Calculated properties

- Au (Fm-3m), Cl bound to a monovacancy, equilibrium vacancies, 1 bar Cl2, compound formation excluded: RPBE on rescaled r²SCAN geometries (remark: not checked against measurements) log10 of the equilibrium concentration of dissolved Cl in atoms per host atom at 100 °C -21.9, log10 of the equilibrium concentration of dissolved Cl in atoms per host atom at 400 °C -13.8, log10 of the equilibrium concentration of dissolved Cl in atoms per host atom at 800 °C -10.0
- V (Im-3m), Cl interstitial, in 1 bar HCl + 1 bar H2, provided no compound precipitates: PBEsol on rescaled r²SCAN geometries (remark: not checked against measurements; run without spin, though r2SCAN would give the crystal moments) log10 of the equilibrium concentration of dissolved Cl in atoms per host atom at 100 °C -27.5, log10 of the equilibrium concentration of dissolved Cl in atoms per host atom at 400 °C -17.5, log10 of the equilibrium concentration of dissolved Cl in atoms per host atom at 800 °C -12.8